Computed values

compound & space group & case & theory & remark & result \\
\hline
TaGe2 & #62 & fixed MoGe2 cell & LDA & - & electronic DOS in a window of about ±0.4 eV centered on the Fermi energy 0.462 states/eV per atom \\
CoPtNi2Si4 & P21/m & +1.6% biaxial strain in the (001) plane, other dimensions held & GGA-PBE & - & electronic DOS in a window of about ±0.4 eV centered on the Fermi energy 0.319 states/eV per atom; elastic strain energy 8.009 meV atom⁻¹; avg. in-plane stress (+ = tension) 6.061 GPa \\
NbMoSe4 & #51 & under 2 GPa & r2SCAN+rVV10 & doubtful & electronic DOS in a window of about ±0.4 eV centered on the Fermi energy 0.468 states/eV per atom \\
Hf3Si5C4Ge4 & #6 & - & GGA-PBE & - & electronic DOS in a window of about ±0.4 eV centered on the Fermi energy 0.318 states/eV per atom \\
BaLaAuSi3 & #38 & - & r²SCAN & - & electronic DOS in a window of about ±0.4 eV centered on the Fermi energy 0.414 states/eV per atom \\
Li5CdAg6Sn4 & #42 & -1% strain applied along the [001] axis & PW91 & - & electronic DOS in a window of about ±0.4 eV centered on the Fermi energy 0.273 states/eV per atom \\
CuInI4 & #164 & biaxially strained by -1.2% in the (0001) plane & PBE+D3(BJ) & doubtful & electronic DOS in a window of about ±0.4 eV centered on the Fermi energy 0.764 states/eV per atom \\
Ti4Pt3NiSi8 & Pm & +2% uniaxial strain along [001], other dimensions held & r²SCAN & - & electronic DOS in a window of about ±0.4 eV centered on the Fermi energy 0.536 states/eV per atom \\
BiSc6InN8 & #12 & - & GGA-PBEsol & - & electronic DOS in a window of about ±0.4 eV centered on the Fermi energy 0.092 states/eV per atom \\
HfW3Mo2N6 & P-3m1 & at 4 GPa & LDA & - & electronic DOS in a window of about ±0.4 eV centered on the Fermi energy 0.378 states/eV per atom \\
Ag4BaN2 & I41/amd & - & GGA-PBE & - & electronic DOS in a window of about ±0.4 eV centered on the Fermi energy 0.171 states/eV per atom \\
WMo2N3 & #36 & biaxially strained by +0.75% in the (001) plane & GGA-PBEsol & - & electronic DOS in a window of about ±0.4 eV centered on the Fermi energy 0.457 states/eV per atom; elastic strain energy 2.284 meV atom⁻¹; avg. in-plane stress (+ = tension) 5.243 GPa \\